First-principles data

We ran HSE06+SOC on free carriers (electrons) in BiAsS3 (Pnma) and found that its Seebeck coefficient S at T = 600 K and doping concentration 1e+18 cm⁻³ is -558 μV/K, its Seebeck coefficient S at T = 600 K and doping concentration 1e+19 cm⁻³ is -361 μV/K, its Seebeck coefficient S at T = 600 K and doping concentration 1e+20 cm⁻³ is -175 μV/K and its Seebeck coefficient S at T = 600 K and doping concentration 1e+21 cm⁻³ is -50 μV/K.